* Cs2 Pd3 S4 (P6₃/mmc): r²SCAN+rVV10 conduction-band effective mass 1.20 m₀
* Hf2 K2 S5 (C2/c): r²SCAN+rVV10 conduction-band effective mass 1.40 m₀
* K1 Mn1 Pu1 Te3 (P2₁/m): r²SCAN+rVV10 conduction-band effective mass 13.00 m₀
* GaPO4 (Cc): r2SCAN meta-GGA conduction-band effective mass 0.51 m₀
* NaCaMnCl5 (C2/c): r²SCAN+U+rVV10 conduction-band effective mass 1.10 m₀
* Cu1 Li1 Se3 Zr1 (P2₁/m): r2SCAN meta-GGA conduction-band effective mass 0.53 m₀
* Li1 Na1 O3 Pb1 (C2/m): r2SCAN meta-GGA conduction-band effective mass 0.37 m₀
* Fe1 Li3 Na2 O4 (Pnnm): r²SCAN+U conduction-band effective mass 14.00 m₀